First-principles data

formula	space group	case	method	net spin magnetization integrated over the cell [μ_B]	highest spin magnetic moment among all atomic sites [μ_B]
rhombohedral W2ZnLa2Ba2O12	R-3, No. 148	neutral native W interstitial, simulation box of 38 atoms	r²SCAN+D3(BJ)	2	1.129